Calculated properties

Calculations on orthorhombic Cs2CdSe2 in No. 72 with r2SCAN yield a mean electron mass of 0.28 electron masses. With PBEsol, we obtain for rhombohedral GaB4P5 in No. 160 (under biaxial strain of -1.5% in the (0001) plane) a density of states within about 0.2 eV of the Fermi level of 0.123 states/eV per atom, an energy relative to the unstrained cell of 6.169 meV/atom and a mean in-plane stress, positive in tension of -5.195 GPa. Calculations on monoclinic ordered Hf0.8Zr0.2S2 in No. 12 (shear strain of +3% between the [010] and [001] directions) with HSE06+D3(BJ) yield a theoretical smallest direct gap of 1.793 eV. With HSE06, we obtain for tetragonal Ag2InBS4 in No. 82 a volume of 20.2 Å³ per atom. With HSE03, we obtain for trigonal ordered Zr0.75Ti0.25Pd3 in No. 164 a density of states within about 0.4 eV of the Fermi level of 0.209 states/eV per atom. With mTASK, we obtain for trigonal Cd3Mg3SSe5 in No. 156 a hole mass (harmonic mean over directions) of 0.568 m_e. With PBEsol, we obtain for La3RuPb in Pm-3m a Poisson's ratio (Hill average) of 0.295, a longitudinal speed of sound in a polycrystal of 3.475 km/s, a transverse speed of sound in a polycrystal of 1.873 km/s and an elastic Debye temperature of 197.6 K. Calculations on orthorhombic Ca3ScNSb2 in No. 71 with r2SCAN yield an energy of formation of -1.38 eV per atom. Calculations on monoclinic Ga4Te2SeS in No. 6 (under uniaxial strain of -1% in the [010] direction) with r2SCAN+D3(BJ) yield an energy relative to the unstrained cell of 0.769 meV/atom and a uniaxial stress, positive in tension of -0.816 GPa. With HSE06, we obtain for NaMnSi2O6 pyroxene (ferromagnetic) a theoretical band gap of 2.63 eV. Calculations on a 2D slab of chromium(III) oxychloride (CrOCl) (in-plane uniaxial ε = +0.5%, ⊥ shortest lattice translation) with HSE06 yield a net moment of 1.00 μB per atom. With HSE06, we obtain for monoclinic Hg2Sn2AsSb3 in No. 8 a density of states within about 0.4 eV of the Fermi level of 0.092 states/eV per atom.